Simulation summary

Compound & System & Method & Average distance between the defect B atom and 4 neighboring Si atoms [angstrom] & Total magnetic moment (spin contribution) [Bohr magnetons] \\
\hline
4H-carborundum & Cl_C-B_C associate, 4H polytype, charge -2, C1 symmetry & r²SCAN & 1.898 & 0 \\